Computed values

Within r²SCAN, orthorhombic TiRu6Si5 (space group Cmmm) is found to have a lattice parameter a of 4.146 Å, a cell parameter along the b axis of 12.47 Å, a c of 5.867 Å, a ρ_calc of 8.704 g cm⁻³ and a mean nearest-neighbour distance of 2.517 Å.
CuSnSb2 (space group I-42d) was studied in r²SCAN, where its cell volume per atom equals 29.5 Å³ per atom.